HSE06 hybrid DFT predicts that Fr₆Te₂SeS [P3] (remark: doubtful: it includes the strain energy of another functional's geometry) has an enthalpy of mixing ΔH_mix from the P-6 end members Fr₃TeSe and Fr₃TeS of 2.649 meV atom⁻¹.